Simulation summary

Q: What does r2SCAN meta-GGA give for monoclinic ferrous niobate(010) surface [C2/m, No. 12] (7.5 Å thick film)?
A: The conduction band minimum below the vacuum level is 3.21 eV.

Task: estimate the HSE06+D3(BJ) result for a freestanding sheet of orthorhombic BiSbSe3 [Pmn2_1, No. 31] (number of layers: 2).
Answer: conduction band minimum below the vacuum level 4.30 eV

Q: What does HISS give for a slab cut parallel to the (100) plane of Na3H2I (thickness ≈ 9 Å, indices referred to the ordered cell)?
A: The conduction band minimum below the vacuum level is 0.96 eV.

Q: What does N12-SX give for tetragonal Na2AgCl3(001) surface [I4/mmm, No. 139] (8.3 Å thick film)?
A: The conduction band minimum below the vacuum level is 2.14 eV.

Task: estimate the DFT-LDA result for trigonal ordered Hg0.25Zn0.75S(11-20) surface [P3m1, No. 156] (5.8 Å thick film).
Answer: conduction band minimum below the vacuum level 4.16 eV

Q: What does HSE06 hybrid DFT give for a (11-20) film of BaTiF6 (about 7 Å thick, with Br for the outermost F)?
A: The conduction band minimum below the vacuum level is 4.79 eV.

Task: estimate the r2SCAN meta-GGA result for rhombohedral ordered Sn0.8Ge0.2Te(11-20) surface [R-3m, No. 166] (6.6 Å thick film) (remark: doubtful: the cells may differ in a second way, such as a distortion that only some of them made, so their differences needn't come from the stated change).
Answer: conduction band minimum below the vacuum level 4.34 eV

Q: What does r2SCAN+D3(BJ) give for a freestanding sheet of monoclinic PtSe2Br2 [C2/m, No. 12] (number of layers: 3)?
A: The conduction band minimum below the vacuum level is 5.35 eV.